| Crystal | Symmetry | Case | Method | Remark | Result |
|---|---|---|---|---|---|
| Mg3Zn2Se2Te3 | Imm2 | - | rev-vdW-DF2+U | doubtful | harmonic mean of the directional hole effective masses 0.374 m0 |
| cesium gold chloride (Cs₂AuCl) | P4/mmm, tetragonal | - | PBEsol | - | elastic constant C13 10.08 GPa; elastic constant C33 32.10 GPa; elastic constant C44 9.95 GPa; VRH Poisson's ratio 0.252; vL (polycrystal) 2.253 km/s; transverse elastic wave velocity in the polycrystal 1.297 km/s |
| rubidium magnesium antimonide (RbMgSb) | P4/nmm, tetragonal | 1 GPa | LDA | without LO-TO splitting | ω_max(Γ) 271 1/cm |
| Hf₃TiRh₂ intermetallic | P4/mmm, tetragonal | - | PBEsol | - | elastic constant C33 216.5 GPa; elastic constant C44 63.88 GPa; Drude plasma energy ħω_p averaged over directions 3.907 eV; bare in-plane plasma frequency ωp,ab 4.391 eV; intraband plasma energy for polarisation parallel to the c axis 2.691 eV; directionally averaged resistivity–mean free path product 12.22 10⁻¹⁶ Ω m² |
| Cd₄HgSSe₄ | R3m, rhombohedral | under biaxial strain of +1.6% in the (0001) plane, other dimensions fixed | r2SCAN | - | lowest ω_opt(Γ) (< 0 if imaginary) 20.55 1/cm |
| cesium sodium indium iodide (Cs₂NaInI₄) | P2/m, monoclinic | +2% (001) biaxial strain | r²SCANh | - | computed bandgap energy 3.50 eV |
| CrB-type VB | Cmcm | -0.8% uniaxial strain along [010] | r2SCAN | - | DOS near EF (about ±0.2 eV) 0.285 states/eV per atom; mean magnitude of the group velocity on the Fermi surface 4.124 10⁵ m/s; strain energy Es 1.191 meV/atom; uniaxial normal stress (compression negative) -5.324 GPa |
| Ag₂CdPbSe₂Te₂ | Fmm2, orthorhombic | - | PBEsol+D3(BJ) | - | DOS near EF (about ±0.2 eV) 0.318 states/eV per atom |
| Zn₂STe | P3m1, trigonal | +1% [112̄0] uniaxial strain | r2SCAN | - | lowest ω_opt(Γ) (< 0 if imaginary) 36.78 1/cm |
| HfSi2C3 | Pmm2 | - | MS-B86bl | - | harmonic mean of the directional hole effective masses 1.208 m0 |
| CsAu2Cl2I | P21/m | - | AM05 | - | computed Eg^dir 1.089 eV |
| AgInSTe | Cc, monoclinic | - | r2SCAN | - | atomic volume 29.0 Å³/atom |
| beta-oxalic acid (C₂H₂O₄) | - | 1 GPa | HSE06+D3(BJ) | without LO-TO splitting | ω_max(Γ) 2994 1/cm |
| Ca2InGaAs2 | P4mm | at 3 GPa | HSE06 | - | computed bandgap energy 0.00 eV |
| lithium lanthanum aluminum oxide (Li₂LaAlO₄) | I4̄2m, tetragonal | +2.4% (110) biaxial strain | LDA | - | strain energy Es 6.645 meV/atom; half-trace of the in-plane stress tensor (compression negative) 4.097 GPa |
| Ga₇AlAs₇Sb | R3m, rhombohedral | - | r²SCANh+SOC | - | computed Eg^dir 0.393 eV |